Relaxed structures from a DFT study of S on O's site next to Y on Hf's site in HfO2 (P21/c); at a 3-fold site of O

They can include metastable forms, forms that only their symmetry keeps from distorting, and reference structures, such as a clean host or a free molecule. Many lattices were held, and may come from another functional. Learned potentials proposed many of the starting structures, and made any amorphous part.

A supercell with the defect (31 Hf, 63 O, 1 S and 1 Y atoms, charge +3), relaxed in r2SCAN:
96
Lattice="1.7293 0 -10.4475 9.3624 0 5.2101 -5.1136 -10.3633 0.0068" pbc="T T T"
O -1.239 -8.546 -9.552
Hf 0.368 -2.42 -9.38
Y -2.54 -10.264 -8.985
O -1.021 -6.334 -8.487
O 4.459 -0.839 -8.486
O 1.202 -9.128 -8.004
O 1.02 -3.902 -7.97
O 1.484 -6.509 -7.787
S -1.209 -7.738 -7.664
O 1.486 -1.411 -7.699
O 3.354 -4.264 -7.038
Hf 5.061 -5.371 -6.733
Hf 0.058 -5.234 -6.722
Hf 5.387 -0.334 -6.746
Hf 2.219 -7.99 -6.354
Hf 7.353 -2.906 -6.31
Hf 2.252 -2.74 -6.288
O -1.29 -6.89 -6.157
O 3.881 -6.879 -6.022
O 3.9 -1.533 -5.988
O 0.613 -9.108 -5.421
O 5.72 -9.048 -5.36
O 0.664 -3.876 -5.342
O 5.688 -3.894 -5.314
O 1.014 -6.423 -5.163
O 6.186 -6.41 -5.079
O 6.299 -1.301 -5.114
O 1.111 -1.234 -5.108
O -2.14 -8.786 -4.702
O 2.901 -8.622 -4.422
O 8.085 -3.632 -4.444
O 2.949 -3.422 -4.41
Hf -0.447 -7.622 -4.155
Hf 4.624 -7.561 -4.131
Hf -0.444 -2.373 -4.127
Hf 4.637 -2.314 -4.125
Hf 1.784 -10.166 -3.696
Hf -3.383 -10.142 -3.671
Hf 1.757 -4.956 -3.721
Hf 6.705 -4.911 -3.689
O -1.672 -6.165 -3.467
O 3.452 -6.026 -3.441
O 3.442 -0.865 -3.373
O 8.591 -0.898 -3.428
O 0.193 -9.032 -2.78
O 0.176 -3.856 -2.748
O 5.258 -3.804 -2.702
O 5.297 -9.021 -2.587
O 0.691 -6.534 -2.558
O 5.689 -6.448 -2.472
O 0.708 -1.324 -2.51
O 5.785 -1.323 -2.514
O 2.492 -9.532 -1.812
O -2.574 -9.384 -1.827
O 2.454 -4.307 -1.816
O 7.629 -4.314 -1.844
Hf -0.848 -5.419 -1.56
Hf 4.139 -5.339 -1.511
Hf 9.317 -0.262 -1.52
Hf 4.206 -0.222 -1.541
Hf 1.381 -7.982 -1.155
Hf 1.297 -2.79 -1.097
Hf 6.432 -2.805 -1.074
Hf 6.075 -7.892 -0.978
O 3.097 -6.945 -0.825
O 8.141 -1.736 -0.796
O -2.047 -6.839 -0.724
O 2.994 -1.653 -0.749
O -0.2 -9.105 -0.176
O -0.242 -3.962 -0.126
O 4.859 -3.919 -0.098
O 4.738 -9.126 -0.025
O 0.163 -1.345 0.035
O 0.342 -6.432 0.051
O 5.355 -1.265 0.094
O 5.288 -6.426 0.174
O 2.022 -8.602 0.814
O 7.201 -3.489 0.787
O 2.06 -3.424 0.809
Hf -1.091 -7.647 0.982
Hf 3.791 -2.371 1.092
Hf 3.714 -7.562 1.175
Hf 0.978 -10.198 1.481
Hf 6.008 -4.955 1.535
Hf 0.904 -4.937 1.497
O 2.589 -6.026 1.825
O 7.784 -0.868 1.807
O 4.441 -9.016 2.534
O 4.433 -3.864 2.517
O 5.069 -1.418 2.719
O 4.902 -6.504 2.767
O 1.662 -9.511 3.438
O 6.796 -4.348 3.366
Hf 8.473 -0.221 3.703
Hf 5.567 -7.927 4.152
O 7.259 -1.75 4.417

A supercell with the defect (47 Hf, 95 O, 1 S and 1 Y atoms, charge +3), relaxed in PBEsol:
144
Lattice="-4.2489 10.3633 -5.2169 4.2489 10.3633 5.2169 11.0918 -5.1816 -5.2374" pbc="T T T"
Y 7.664 5.235 -9.01
O 6.206 6.53 -7.82
O 6.587 3.786 -7.712
O 6.577 9.103 -7.717
O 8.491 11.248 -7.078
O 8.486 0.894 -7.042
O 3.346 6.046 -7.023
Hf 5.047 4.94 -6.743
Hf 5.01 10.175 -6.745
Hf 7.294 2.378 -6.322
Hf 2.173 7.553 -6.324
Hf 7.011 7.668 -6.218
O 8.946 8.689 -6.119
O 9.018 -1.717 -6.029
O 3.887 3.445 -6.029
O 9.006 3.617 -6.034
O 3.907 8.627 -6.023
O -1.225 8.686 -5.973
O 10.857 -3.879 -5.39
O 5.741 1.256 -5.368
O 10.842 6.424 -5.422
O 0.672 11.636 -5.375
O 10.82 1.282 -5.339
O 0.605 6.445 -5.332
O 5.635 6.429 -5.27
O 5.716 11.611 -5.33
O 10.864 11.615 -5.328
O 6.214 3.935 -5.13
O 1.11 9.122 -5.125
O 6.159 9.11 -5.079
O 8.111 6.751 -4.717
O 8.037 12.045 -4.451
O 8.051 1.75 -4.443
O 2.886 6.922 -4.396
O 2.948 12.104 -4.442
Hf 4.649 2.803 -4.152
Hf 9.736 2.868 -4.161
Hf 9.778 7.954 -4.173
O -2.153 12.241 -4.215
Hf -0.183 13.106 -4.221
Hf 9.748 -2.374 -4.147
Hf -0.437 7.988 -4.122
Hf 4.596 7.958 -4.077
Hf 4.677 13.183 -4.134
Hf 9.709 13.15 -4.149
Hf 6.854 0.228 -3.75
Hf 11.832 0.295 -3.708
Hf 1.748 5.383 -3.71
Hf 6.859 5.395 -3.719
Hf 12.004 5.402 -3.708
Hf 1.858 10.556 -3.737
Hf 6.847 10.586 -3.676
Hf 11.987 10.585 -3.704
Hf 6.856 15.771 -3.711
O 8.55 9.404 -3.466
O 8.574 -0.852 -3.448
O 3.472 4.292 -3.409
O 8.562 4.315 -3.408
O 3.527 9.506 -3.393
O 3.482 14.672 -3.416
O 8.585 14.689 -3.43
O -1.504 9.558 -3.288
O -1.867 14.432 -3.275
O 10.412 6.524 -2.777
O 0.345 11.613 -2.766
O 10.408 11.667 -2.752
O 5.298 1.34 -2.749
O 10.367 1.384 -2.73
O 0.194 6.492 -2.709
O 5.301 6.507 -2.699
O 5.298 11.697 -2.709
O 5.293 16.886 -2.731
S -2.089 12.948 -2.583
O 5.8 -1.328 -2.524
O 0.675 3.839 -2.493
O 5.807 3.856 -2.534
O 10.893 3.869 -2.535
O 0.821 8.944 -2.492
O 5.801 9.017 -2.486
O 10.905 9.016 -2.545
O 0.629 14.224 -2.549
O 5.797 14.207 -2.508
O 7.663 6.13 -1.897
O 7.594 0.877 -1.85
O 2.525 6.002 -1.823
O 12.725 6.056 -1.842
O 2.54 11.206 -1.78
O 7.631 11.233 -1.838
O 2.504 16.416 -1.804
O 2.488 0.894 -1.719
Hf 9.346 10.131 -1.561
Hf 4.23 -0.217 -1.545
Hf -0.908 4.969 -1.523
Hf 4.249 4.957 -1.537
Hf 9.347 4.982 -1.545
Hf -0.604 10.02 -1.509
Hf 4.252 10.132 -1.485
Hf 4.242 15.327 -1.529
Hf -0.832 15.445 -1.478
Hf 6.49 2.401 -1.155
Hf 1.297 2.43 -1.101
Hf 11.524 2.384 -1.103
Hf 1.388 7.46 -1.072
Hf 6.45 7.561 -1.087
Hf 11.552 7.559 -1.112
Hf 1.367 12.728 -1.116
Hf 6.428 12.72 -1.088
Hf 1.349 17.935 -1.084
O 8.182 3.479 -0.826
O 13.207 3.477 -0.822
O 3.074 8.595 -0.795
O 8.153 8.67 -0.798
O 3.038 13.835 -0.813
O 3.073 3.475 -0.718
O 4.89 6.428 -0.098
O 9.994 6.45 -0.133
O 4.866 11.617 -0.095
O 0.149 19.376 0.013
O 10.476 3.928 0.095
O 0.235 3.952 0.127
O 5.457 3.951 0.068
O 0.324 9.062 0.114
O 5.37 9.11 0.128
O 10.48 9.114 0.071
O 0.185 14.281 0.081
O 5.349 14.284 0.103
O 2.127 6.767 0.801
O 7.215 6.904 0.787
O 12.31 6.897 0.789
O 2.048 12.103 0.788
O 7.185 12.068 0.803
O 2.061 17.309 0.831
Hf 3.81 7.98 1.083
Hf 8.92 8.013 1.07
Hf 3.787 13.169 1.081
Hf 6.054 5.43 1.518
Hf 5.998 10.588 1.541
O 2.608 9.472 1.798
O 7.712 9.488 1.834
O 2.609 14.676 1.808
O 4.421 6.489 2.508
O 4.438 11.704 2.494
O 4.93 9.015 2.703
Hf 3.345 10.134 3.677

A supercell with the defect (47 Hf, 95 O, 1 S and 1 Y atoms, charge +3), relaxed in RPBE:
144
Lattice="-4.2489 10.3633 -5.2169 4.2489 10.3633 5.2169 11.0918 -5.1816 -5.2374" pbc="T T T"
Y 7.671 5.237 -9.007
O 6.198 6.525 -7.818
O 6.604 3.786 -7.716
O 6.585 9.096 -7.72
O 8.473 11.229 -7.055
O 8.468 0.871 -7.011
O 3.318 6.007 -6.983
Hf 5.047 4.942 -6.744
Hf 5.013 10.176 -6.742
Hf 7.291 2.385 -6.319
Hf 2.172 7.559 -6.323
Hf 7.009 7.659 -6.218
O 9.043 -1.749 -6.064
O 3.915 3.405 -6.069
O 9.002 3.628 -6.056
O 3.938 8.583 -6.063
O 8.943 8.686 -6.123
O -1.2 8.653 -6.01
O 10.843 -3.88 -5.378
O 5.726 1.255 -5.361
O 10.824 6.425 -5.421
O 0.664 11.629 -5.376
O 10.8 1.285 -5.334
O 0.589 6.441 -5.325
O 5.621 6.423 -5.261
O 5.7 11.607 -5.32
O 10.848 11.615 -5.32
O 6.227 3.94 -5.136
O 1.126 9.125 -5.137
O 6.172 9.112 -5.079
O 8.116 6.738 -4.721
O 8.03 1.781 -4.411
O 2.854 6.967 -4.355
O 8.017 12.072 -4.416
O 2.915 12.15 -4.398
Hf 4.651 2.799 -4.155
Hf 9.738 2.869 -4.163
Hf 9.78 7.948 -4.174
O -2.147 12.233 -4.219
Hf -0.179 13.108 -4.228
Hf 9.751 -2.381 -4.145
Hf -0.437 7.985 -4.125
Hf 4.594 7.957 -4.075
Hf 9.714 13.15 -4.148
Hf 4.677 13.178 -4.132
Hf 6.856 0.223 -3.749
Hf 11.826 0.292 -3.704
Hf 1.745 5.38 -3.712
Hf 6.86 5.391 -3.716
Hf 12.003 5.399 -3.71
Hf 1.855 10.552 -3.741
Hf 6.844 10.58 -3.671
Hf 11.986 10.584 -3.704
Hf 6.854 15.766 -3.708
O 8.602 -0.815 -3.485
O 3.498 4.332 -3.452
O 8.558 9.414 -3.486
O 3.511 14.713 -3.452
O 8.612 14.728 -3.466
O 8.58 4.336 -3.424
O 3.567 9.561 -3.441
O -1.487 9.586 -3.319
O -1.855 14.429 -3.288
O 10.397 6.524 -2.769
O 0.341 11.623 -2.767
O 5.285 1.344 -2.746
O 10.349 1.386 -2.721
O 0.177 6.499 -2.702
O 5.291 6.512 -2.693
O 5.282 11.702 -2.698
O 10.392 11.669 -2.747
O 5.278 16.89 -2.722
O 10.921 9.014 -2.554
S -2.087 12.937 -2.576
O 0.644 14.226 -2.555
O 5.818 -1.332 -2.535
O 0.689 3.836 -2.505
O 5.82 3.852 -2.54
O 10.911 3.865 -2.543
O 0.833 8.947 -2.505
O 5.814 9.012 -2.489
O 5.814 14.204 -2.515
O 7.648 6.108 -1.867
O 7.561 0.83 -1.804
O 2.497 5.966 -1.794
O 12.702 6.024 -1.809
O 7.608 11.201 -1.803
O 2.475 16.375 -1.762
O 2.469 0.865 -1.691
O 2.507 11.161 -1.736
Hf 4.233 -0.212 -1.551
Hf 9.347 10.134 -1.561
Hf -0.906 4.973 -1.525
Hf 4.25 4.963 -1.542
Hf 9.351 4.984 -1.542
Hf -0.607 10.033 -1.52
Hf 4.251 10.139 -1.486
Hf 4.245 15.333 -1.53
Hf -0.835 15.447 -1.477
Hf 6.492 2.404 -1.156
Hf 1.297 2.43 -1.101
Hf 11.522 2.387 -1.1
Hf 1.385 7.464 -1.075
Hf 6.447 7.567 -1.082
Hf 11.552 7.564 -1.111
Hf 1.365 12.734 -1.118
Hf 6.425 12.725 -1.086
Hf 1.348 17.939 -1.084
O 8.208 3.444 -0.856
O 13.231 3.446 -0.854
O 3.067 13.794 -0.853
O 3.101 8.556 -0.837
O 8.174 8.64 -0.823
O 3.087 3.456 -0.747
O 4.876 6.422 -0.092
O 9.98 6.448 -0.124
O 4.85 11.613 -0.086
O 0.165 19.385 0.009
O 10.493 3.932 0.09
O 0.253 3.956 0.121
O 5.469 3.957 0.059
O 0.338 9.064 0.103
O 5.383 9.113 0.122
O 10.497 9.118 0.062
O 0.199 14.282 0.072
O 5.364 14.287 0.094
O 2.116 6.778 0.82
O 7.187 6.942 0.829
O 12.284 6.934 0.828
O 2.019 12.142 0.824
O 7.158 12.105 0.839
O 2.033 17.35 0.867
Hf 3.811 7.976 1.078
Hf 8.924 8.009 1.07
Hf 3.787 13.165 1.079
Hf 6.052 5.426 1.522
Hf 5.996 10.584 1.542
O 2.629 9.501 1.761
O 7.735 9.522 1.799
O 2.634 14.715 1.769
O 4.404 6.494 2.51
O 4.421 11.706 2.502
O 4.944 9.012 2.696
Hf 3.347 10.14 3.678
